Simulation summary

MACE-MPA-0 (machine-learned potential) gives ordered Sc0.5Ga0.5N (P4/mmm) a heat of formation of -0.92 eV atom⁻¹.
DFT-PBE predicts that PbSiC2 (P3m1) (P3m1 order with 38% unlike pairs) has a heat of formation of 0.84 eV atom⁻¹.
DFT (LDA) predicts that PbSi5C6 (P3m1) (remark: doubtful: it includes the strain energy of another functional's geometry) has a heat of formation of 0.18 eV atom⁻¹.
DFT-PBEsol gives CuS (F-43m) a heat of formation of -0.22 eV atom⁻¹. When CuS (P63/mmc) is measured, the formation enthalpy is -53.1 kJ/mol, or -0.275 eV/atom (298 K).
DFT (r2SCAN) predicts that WReTe4 (P-6m2) (remark: doubtful: it includes the strain energy of another functional's geometry) has a heat of formation of 0.06 eV atom⁻¹.
DFT-PBEsol predicts that skutterudite LaOs4P12 has a heat of formation of -0.70 eV atom⁻¹.
DFT (r2SCAN) gives GeSiCSn (P3m1) a heat of formation of 0.49 eV atom⁻¹.
WC gives ordered Mg0.5Zn0.5O (Pmc2_1) a heat of formation of -2.23 eV atom⁻¹.
DFT-PBE gives MgGeAs2 (Pna2_1) (remark: doubtful: it includes the strain energy of another functional's geometry) a heat of formation of -0.26 eV atom⁻¹.
PET-MAD-S 1.6 (machine-learned potential) predicts that GeSi9 (Cm) has a heat of formation of 0.00 eV atom⁻¹.
DFT (r2SCAN) predicts that RuCoNiSi6 (P3m1) (remark: doubtful: it includes the strain energy of another functional's geometry) has a heat of formation of -0.36 eV atom⁻¹.
revPBE+D3(BJ) gives InAlPBi (Pmm2) a heat of formation of 0.03 eV atom⁻¹.
rev-vdW-DF2 predicts that Ge4SSe2Te (Pm) has a heat of formation of -0.22 eV atom⁻¹.
LAK gives FeNi2 (Cmmm) (remark: doubtful: it includes the strain energy of another functional's geometry) a heat of formation of -0.10 eV atom⁻¹.
DFT-PBEsol gives IrAg (R-3m) a heat of formation of 0.36 eV atom⁻¹.
vdW-DF-C09 gives La2ScLuO6 (Pm) (remark: doubtful: it includes the strain energy of another functional's geometry) a heat of formation of -3.67 eV atom⁻¹.
PET-OMAD-S (machine-learned potential) predicts that Si5GeSb8 (Pm) has a heat of formation of 0.37 eV atom⁻¹.
DFT-PBEsol gives YAlN2 (P3m1) a heat of formation of -1.40 eV atom⁻¹.
DFT-PBE predicts that YZrNO2 (Pmma) (remark: doubtful: it includes the strain energy of another functional's geometry) has a heat of formation of -2.63 eV atom⁻¹.
DFT-PBE gives SnSi7 (R3) a heat of formation of 0.20 eV atom⁻¹.
DFT (r2SCAN) predicts that GeIn2S2Te2 (Imm2) has a heat of formation of -0.28 eV atom⁻¹.
DFT (r2SCAN) gives Ag2CuIn3Sn2 (Pm) a heat of formation of 0.08 eV atom⁻¹.
DFT-PBE gives ordered Ga1.5Al0.5O3 (R3) a heat of formation of -2.08 eV atom⁻¹.
DFT (r2SCAN) predicts that BaAl2HfO6 (R32) (remark: doubtful: it includes the strain energy of another functional's geometry) has a heat of formation of -3.17 eV atom⁻¹.